crystal; symmetry; system; theory; remark; result
Nb4O5; No. 137; -; PBEsol+DMFT; -; "largest persistent d-electron local moment in the paramagnet 0.107 μB; largest unscreened (instantaneous) d-shell local moment 1.575 μB; quasiparticle mass renormalisation 1.135"
Hf5MoC6; No. 12; -; PBEsol+DMFT; -; "largest persistent d-electron local moment in the paramagnet 0.191 μB; largest unscreened (instantaneous) d-shell local moment 1.744 μB; quasiparticle mass renormalisation 1.060"
CoNiP; No. 129; +3% biaxial strain in the (100) plane, other dimensions held; PBEsol+DMFT; -; "largest persistent d-electron local moment in the paramagnet 0.106 μB; largest unscreened (instantaneous) d-shell local moment 1.410 μB; quasiparticle mass renormalisation 1.366"
ordered Co2Si0.5Ge0.5; No. 31; -; PBEsol+DMFT; -; "largest persistent d-electron local moment in the paramagnet 0.330 μB; largest unscreened (instantaneous) d-shell local moment 1.430 μB; quasiparticle mass renormalisation 1.621"
CsTcF6; R-3m; -; PBEsol+DMFT; -; "largest persistent d-electron local moment in the paramagnet 1.814 μB; largest unscreened (instantaneous) d-shell local moment 2.158 μB"
MoCu2B4; No. 71; -; PBEsol+DMFT; -; "largest persistent d-electron local moment in the paramagnet 0.195 μB; largest unscreened (instantaneous) d-shell local moment 1.739 μB; quasiparticle mass renormalisation 1.069"
Ba2SrRuSe6; No. 87; -; PBEsol+DMFT; -; "largest persistent d-electron local moment in the paramagnet 0.865 μB; largest unscreened (instantaneous) d-shell local moment 1.577 μB; quasiparticle mass renormalisation 1.903"
Ni3Cu; I4/mmm; -; PBEsol+DMFT; -; "largest persistent d-electron local moment in the paramagnet 0.304 μB; largest unscreened (instantaneous) d-shell local moment 1.019 μB; quasiparticle mass renormalisation 2.223"
PtCo3Ag3Cu; P-4m2; -; PBEsol+DMFT; -; "largest persistent d-electron local moment in the paramagnet 1.712 μB; largest unscreened (instantaneous) d-shell local moment 1.890 μB"
ZrMn2P2; No. 139; -; PBEsol+DMFT; -; "largest persistent d-electron local moment in the paramagnet 0.355 μB; largest unscreened (instantaneous) d-shell local moment 1.855 μB; quasiparticle mass renormalisation 1.366"
Zr2PdSi2; No. 71; -; PBEsol+DMFT; -; "largest persistent d-electron local moment in the paramagnet 0.007 μB; largest unscreened (instantaneous) d-shell local moment 0.794 μB; quasiparticle mass renormalisation 1.005"
MnNi4Au; No. 2; -; PBEsol+DMFT; not the ground state; "largest persistent d-electron local moment in the paramagnet 3.518 μB; largest unscreened (instantaneous) d-shell local moment 3.680 μB"
MoZrCN; No. 99; -; PBEsol+DMFT; -; "largest persistent d-electron local moment in the paramagnet 0.279 μB; largest unscreened (instantaneous) d-shell local moment 1.760 μB; quasiparticle mass renormalisation 1.167"
Cr2S3; No. 167; -; PBEsol+DMFT; -; "largest persistent d-electron local moment in the paramagnet 2.789 μB; largest unscreened (instantaneous) d-shell local moment 3.072 μB"
TiMnTe4; No. 12; +1.6% biaxial strain in the (100) plane; PBEsol+DMFT; -; "largest persistent d-electron local moment in the paramagnet 3.463 μB; largest unscreened (instantaneous) d-shell local moment 3.637 μB"
Mn2PtPdNi4; No. 25; -; PBEsol+DMFT; -; "largest persistent d-electron local moment in the paramagnet 3.751 μB; largest unscreened (instantaneous) d-shell local moment 3.880 μB"